1. Al4P3Sb (Cm): PET-OMat-S (machine-learned potential) highest zone-centre vibration of the computed cell 424.8 cm⁻¹
2. Ag2CdIN (P4/mmm, tetragonal): PET-OMAD-S (machine-learned potential) highest zone-centre vibration of the computed cell 496.1 cm⁻¹
3. BaCeO6SnSr (Pmmm, orthorhombic): MACE-MPA-0 (machine-learned potential) highest zone-centre vibration of the computed cell 680.9 cm⁻¹
4. Cd3Cl4F2 (I4/mmm, tetragonal): PET-MAD-S 1.6 (machine-learned potential) highest zone-centre vibration of the computed cell 523.0 cm⁻¹
5. Al3GaSe2Te2 (C2, monoclinic): MACE-MPA-0 (machine-learned potential) highest zone-centre vibration of the computed cell 319.9 cm⁻¹
6. potassium bismuthate (R-3c, rhombohedral): MACE-MPA-0+D3(BJ) (machine-learned potential) highest zone-centre vibration of the computed cell 654.1 cm⁻¹
7. GeSi3 (P-4m2, tetragonal): LDA highest zone-centre vibration of the computed cell 497.4 cm⁻¹, energy of mixing from Ge and Si in the Fd-3m structure 9.929 meV/atom
8. zinc aluminate spinel: GGA-PBEsol highest zone-centre vibration of the computed cell 754.3 cm⁻¹
9. Ge7Sb4Sn (P2, monoclinic): PET-OMAD-S (machine-learned potential) highest zone-centre vibration of the computed cell 170.5 cm⁻¹
10. CsRbRe2N4F4 (C2): GGA-PBEsol highest zone-centre vibration of the computed cell 1006 cm⁻¹
11. STeZn2 (P3m1, trigonal): r²SCAN highest zone-centre vibration of the computed cell 300.6 cm⁻¹
12. BaCaO6Zr2 (Amm2, orthorhombic): SevenNet-0 (machine-learned potential) highest zone-centre vibration of the computed cell 745.1 cm⁻¹